The (100) surface of CsNaMoO4 (F-43m) was studied in r2SCAN+rVV10, where its surface energy σ equals 0.21 J/m^2.
Within r²SCAN, ZrNbFe₃Rh (101̄4) (R3m) is found to have a surface energy σ of 2.44 J/m^2.